Computed values

| formula | symmetry | functional | result |
|---|---|---|---|
| TlAgSeCl6 | P312 | r2SCAN+rVV10 | Cl 3p orbital occupancy per atom 5.3; barycentre of the filled part of the Cl 3p band referenced to the valence band edge Ev -2.63 eV |
| Ni6Cu5Al | Immm | r2SCAN | Ni 3d orbital occupancy per atom 8.9; occupied Ni 3d band center relative to the Fermi level -1.54 eV; Cu 3d orbital occupancy per atom 9.7; occupied Cu 3d band center relative to the Fermi level -2.97 eV; Al 3p orbital occupancy per atom 2.6; occupied Al 3p band center relative to the Fermi level -4.23 eV |
| BaPd6As2 | P4/mmm | r2SCAN | As 4p orbital occupancy per atom 3.8; occupied As 4p band center relative to the Fermi level -3.76 eV |
| Eu2Co2GeC | Immm | r2SCAN | Eu 5d orbital occupancy per atom 1.6; Eu 4f orbital occupancy per atom 6.8; occupied Eu 4f band center relative to the Fermi level -0.30 eV; Co 3d orbital occupancy per atom 7.8; occupied Co 3d band center relative to the Fermi level -2.06 eV; Ge 4s orbital occupancy per atom 1.4 |
| Ni5Pt6Ga | Immm | r2SCAN | Ni 3d orbital occupancy per atom 8.7; occupied Ni 3d band center relative to the Fermi level -2.03 eV; Pt 5d orbital occupancy per atom 9.0; occupied Pt 5d band center relative to the Fermi level -3.72 eV; Ga 4s orbital occupancy per atom 1.2; occupied Ga 4s band center relative to the Fermi level -7.75 eV |
| LuAuSn | F-43m | r2SCAN | Lu 5d orbital occupancy per atom 2.2; barycentre of the filled part of the Lu 5d band referenced to the valence band edge Ev -3.23 eV; Lu 4f orbital occupancy per atom 14; barycentre of the filled part of the Lu 4f band referenced to the valence band edge Ev -5.56 eV; Au 5d orbital occupancy per atom 9.5; barycentre of the filled part of the Au 5d band referenced to the valence band edge Ev -5.86 eV |
| Mn3Rh4Cu | Pmmm | r2SCAN | Mn 3d orbital occupancy per atom 5.5; occupied Mn 3d band center relative to the Fermi level -2.65 eV; Rh 4d orbital occupancy per atom 8.4; occupied Rh 4d band center relative to the Fermi level -2.51 eV; Cu 3d orbital occupancy per atom 9.7; occupied Cu 3d band center relative to the Fermi level -2.53 eV |
| GeV3O9 | Cc | r2SCAN+U | O 2p orbital occupancy per atom 4.8; barycentre of the filled part of the O 2p band referenced to the valence band edge Ev -4.35 eV |